At the PET-MAD-S 1.6 (machine-learned potential) level, monoclinic HgTlGaSnBr4 (space group Cm) shows a bulk modulus of 14 GPa.
According to LDA, rhombohedral CAsO3 (space group R-3m) has a mean electron mass of 0.30 electron masses.
According to HSE, tetragonal LaCuGe2Si (space group I4mm) (remark: doubtful: it includes the strain energy of another functional's geometry) has an energy of formation of -0.45 eV per atom.
At the r²SCAN level, orthorhombic VMoIrCu (space group Pmmm) shows an energy of formation of -0.14 eV per atom.
According to r²SCAN, Sn5GeSi3C (space group Cm) (at 1.5 GPa) has a lattice constant a of 21.34 Å, a lattice constant b of 4.092 Å, a lattice constant c of 5.799 Å, a density of 5.191 g/cm³, a mean distance to the nearest neighbour of 2.383 Å and a shortest distance from C to its first shell of neighbours of 2.208 Å.
According to r2SCAN0, chalcopyrite magnesium germanium arsenide has a calculated band gap of 2.36 eV.
At the HSE level, D019 WCo3 shows a net moment of 0.64 μB per atom.
At the HISS level, InAl4P4Sb (space group R3m) (on the lattice of InAl4P4As) shows a calculated band gap of 0.97 eV.
At the GW (G0W0@r2SCAN) level, Zn8SeTe7 (space group P3m1) (-1% biaxial strain in the (10-10) plane) shows a calculated band gap of 1.85 eV.
At the PBEsol+DMFT level, monoclinic Ru2Co3 (space group C2/m) shows a calculated band gap of 0.00 eV.
According to GAM, hexagonal Cr3N (space group P6322) (-4.5% (0001) biaxial strain) has a lowest optical phonon at the zone centre (negative if imaginary) of 156.2 cm⁻¹.
According to r²SCAN, rhombohedral CoNiGe4 (space group R-3m) (at 7.5 GPa) has a change in volume of -4.941 %.
At the SG4 level, TaRh (space group P21/m) shows a lowest optical phonon at the zone centre (negative if imaginary) of 78.58 cm⁻¹.
According to r²SCAN, RbK2ScCl6 (space group R-3) has an energy of formation of -2.36 eV per atom.
At the r²SCAN level, rhombohedral CaMg3Ge8 (space group R-3m) shows a calculated band gap of 0.00 eV.
According to OFR2, tetragonal CaTiPt2Ga (space group I-4m2) has a volume of 18.8 Å³ per atom.
According to LC-ωPBE, Sc3AlN4 (space group C2/m) has a calculated band gap of 6.16 eV.
According to r²SCAN, monoclinic ordered Cd0.5Zn0.5Sn0.5Ge0.5O2 (space group Pm) (+4.5% shear deformation between [010] and [001]) has a lowest optical phonon at the zone centre (negative if imaginary) of 54.18 cm⁻¹, a mean electronic relative permittivity of 7.582 and a long-wavelength refractive index (mean over directions) of 2.754.
At the GW (G0W0@PBE) level, tetragonal In2BP3 (space group I-4m2) shows a calculated band gap of 0.86 eV.
At the MS-PBEl level, tetragonal Ga5NAs4 (space group I-4m2) shows an energy of formation of -0.19 eV per atom.
According to GGA-PBEsol, trigonal Hf2ZrCN2 (space group P3m1) has an energy of formation of -1.62 eV per atom.
According to GGA-PBEsol, orthorhombic VPd2Zn (space group Fmmm) has a volume of 13.9 Å³ per atom.
At the HSEsol level, orthorhombic ordered CaZnSi0.25Ge0.75 (space group Imm2) shows a volume of 21.1 Å³ per atom.
At the HSE level, tetragonal Li4Pd4Ge (space group I4/mmm) shows an energy of formation of -0.57 eV per atom.